Simulation summary

crystal, space group, case, functional, remark, result
PtPd6Au2, "C2/m, monoclinic", -, SCAN+rVV10, -, density of states within about 0.2 eV of the Fermi level 1.446 states/eV per atom
enargite-type Cu3SbS4, -, "Cr substituting for Sb, sublattice concentration 1/4", SevenNet-0 (machine-learned potential), -, substitution energy -0.99 eV
BaHf4S8, "R-3m, rhombohedral", "neutral vacancy on the Hf sublattice (site 2 of 2), 26 atoms per supercell", MS-PBEl, -, density of states within about 0.4 eV of the Fermi level 0.360 states/eV per atom
TiSnTaSe6, "P3m1, trigonal", "Pb substituting for Sn, sublattice concentration 1/4", rVV10, -, substitution energy 1.09 eV
ordered Hg0.75Zn0.25Te, "I-42m, tetragonal", -, DFT-HSE06, -, electron effective mass 0.03 m_e
Nb2Mo3, "P4/mmm, tetragonal", -, PET-OMAD-S (machine-learned potential), -, bulk modulus 213 GPa
hexagonal HgO, -, "Au substituting for Hg, sublattice concentration 1/12", HISS, -, calculated gap between filled and empty levels 1.941 eV; net spin moment of the cell 1 μB; largest spin moment on one atom 0.460 μB
K2CdSbH, P21/m, "(100) surface, 14.1 Å film", rMS-RPBEl, -, ionization potential 1.72 eV
AuAl(101) surface, "P4/nmm, tetragonal", slab thickness = 8.8 Å, DFT-HSE06, -, density of states within about 0.2 eV of the Fermi level 0.333 states/eV per atom
Sr3CoIrO6, "R-3c, rhombohedral", "neutral vacancy on the Co sublattice, 44 atoms per supercell", DFT-r2SCAN, "doubtful: the run may have ended in a false, metastable or unconverged electronic or spin state", density of states within about 0.4 eV of the Fermi level 0.377 states/eV per atom; spin polarisation near the Fermi level -83.03 %; net spin moment of the cell 15 μB; largest spin moment on one atom 2.749 μB
TaO(110) surface, "Pm-3m, cubic", slab thickness = 15.8 Å, DFT-PBEsol, -, surface energy 2.96 J/m2
BaCaZnP2, Cmc21, "(100) surface, 6.3 Å film", r2SCAN+rVV10, -, surface energy 1.08 J/m2
Ca2Ni2GaC, "Immm, orthorhombic", -, DFT-PBEsol, -, elastic Debye temperature 377.4 K
MgRh2Si, "P4/mmm, tetragonal", -, DFT-r2SCAN, -, lattice constant a 2.930 Å; lattice constant c 6.348 Å
FrAuCl3, "I4/mmm, tetragonal", "S substituting for Cl (site 1 of 2), sublattice concentration 1/24", DFT-r2SCAN, -, substitution energy 2.37 eV
hexagonal LaH3O3, P63/m, -, evGW0@r2SCAN, -, calculated smallest direct gap 6.062 eV
HfGeO4, "Cmmm, orthorhombic", "neutral Hf-on-Ge antisite, 24 atoms per supercell", DFT (LDA), -, calculated widest gap near the Fermi level 2.184 eV; calculated gap between filled and empty levels 2.184 eV
ordered K1.25Na0.75O, "Imm2, orthorhombic", -, DFT-PBEsol, -, formation energy -1.08 eV/atom
Ga7P6As, "Cm, monoclinic", "Ge substituting for P (site 4 of 6), sublattice concentration 1/12", DFT-PBEsol, doubtful: it relaxed to a cell whose proportions differ from the given one's by over 8%, substitution energy 1.48 eV
Nb2MnSi2, P4/mbm, "(100) surface, 6.3 Å film", DFT-PBEsol, not the ground state, surface energy 2.86 J/m2
Mg3Rh3Bi, R-3m, "Au substituting for Bi, 1 in 4", PET-MAD-S 1.6 (machine-learned potential), -, substitution energy 0.13 eV
CsUO3Cl, "P21/m, monoclinic", -, DFT-HSE06, -, calculated band gap 3.79 eV
Sr2Ca6Si3Ge, Pm, -, PET-OMat-S+D3(BJ) (machine-learned potential), -, transverse speed of sound in a polycrystal 2.863 km/s; elastic Debye temperature 311.7 K
Ba6Al3GaGe2Si2, "P1, triclinic", -, MACE-MPA-0 (machine-learned potential), -, volume 31.4 Å³/atom
La5CS4(110) surface, "I4/m, tetragonal", slab thickness = 6.4 Å, vdW-DF2, doubtful: it includes the strain energy of another functional's geometry, surface energy 0.81 J/m2
ScTiCo2(110) surface, "P4/mmm, tetragonal", slab thickness = 4.2 Å, DFT-PBEsol, -, magnetic moment 0.00 μB/atom
Cu, Fm-3m, -, optPBE-vdW, -, density of states within about 0.4 eV of the Fermi level 0.304 states/eV per atom
Y2TeS, R3m, "(11-20) surface, 9.9 Å film", DFT-HSE06, -, density of states within about 0.2 eV of the Fermi level 0.508 states/eV per atom
hexagonal BaTiO3, P63/mmc, "Bi substituting for Ti (site 1 of 2), 1 in 6", DFT-PBEsol, -, net spin moment of the cell 0.959 μB; largest spin moment on one atom 0.147 μB
Pd6Sb2P, "P-62m, hexagonal", -, PET-MAD-S 1.6 (machine-learned potential), -, volume 16.5 Å³/atom
LaIrNi2, "R3m, rhombohedral", -, PBEsol+DMFT, -, largest lasting moment of a d shell in the paramagnet 0.099 μB; largest instantaneous moment of a d shell 1.047 μB; mass enhancement of the quasiparticles 1.295
BaNi2Si, P63/mmc, -, DFT (LDA), -, density of states within about 0.4 eV of the Fermi level 0.717 states/eV per atom